Computed values

According to PBEsol (partly with r2SCAN force constants) + T-matrix and Boltzmann transport, Ti on C's site in 4H-SiC (space group P63mc) (4H polytype, hexagonal (h) C site, charge +2, Ti relaxed off the site, like an interstitial beside a vacancy, no free-carrier scattering, averaged over directions) (remark: the same calculation in r2SCAN missed its lab check on dopants that give free carriers; the defect's scattering is probably a little low; rough, as it's largely extrapolated to long waves; from a small supercell, whose images affect the defect strongly) has a lattice thermal conductivity at 300 K (1e21 defects/cm³) of 57.3 W/(m K).